With Boltzmann equation in r²SCAN, with Ag's mass set to 63.5, we obtain for chalcopyrite AgGaSe2 (temperature: 300, mass of: Ag, mass: 63.5) an off-diagonal share of the phonon thermal conductivity at 300 K from r2SCAN Boltzmann transport with one atomic species assigned a different mass of 13.07 %, a four-phonon contribution to the total scattering rate of heat-carrying phonons at 300 K with one element's mass modified (BTE, r2SCAN) of 32.8 %, a phonon MFP at 50% κL accumulation at 300 K from the r2SCAN BTE with the atomic mass of one element modified of 8.7 nm, a r2SCAN phonon thermal conductivity in the a direction at 300 K from Boltzmann transport theory with one element's mass artificially altered of 1.16 W m⁻¹ K⁻¹, a κL along b at 300 K (r2SCAN, phonon BTE, modified mass for one element) of 1.16 W m⁻¹ K⁻¹ and a phonon thermal conductivity in the c direction at 300 K from the BTE with r2SCAN force constants and one element assigned a different mass of 1.01 W m⁻¹ K⁻¹.

Calculations on B2 MnZn with r2SCAN yield a K0 of 94 GPa.